Computed values

α-cristobalite SiO2(101) with 4.9 single silanols per nm², band of the Si-O stretch of OH bonded to Hf and Si (one mode per cell) at the reacting site before the step O-Hf(NEtMe)(OH)2* + H2O → O-Hf(OH)3* + HNEtMe (earlier: Hf(NEtMe)4 binds at O-H and loses NEtMe as HNEtMe, then H2O replaces the grafted group's NEtMe with OH, releasing HNEtMe (twice)), 1.6 nm² cell by rev-vdW-DF2 → average length of the stretching bonds 1.675 Å
amorphous In-Ga-Zn oxide (In:Ga:Zn = 1:3:6), O atom (bonded to 1 In, 1 Ga and 2 Zn; 2.70 Å from the defect) at an O vacancy with one H 2.4 Å away (charge -1; as H on metal; the missing O was bonded to 2 In, 1 Ga and 1 Zn; the metals nearest to the vacant site are In at 1.7 Å, Ga at 1.9 Å, Zn at 2.3 Å, In at 2.6 Å and Zn at 3.4 Å) by HSE06 on r2SCAN geometries (remark: such values missed their lab check; a learned potential made the glass; it may ionize in a larger cell; metals trap two of the electrons, and in HSE06 such forms are almost never as stable as charge +1) → NQCC C_Q for ¹⁷O -3.14 MHz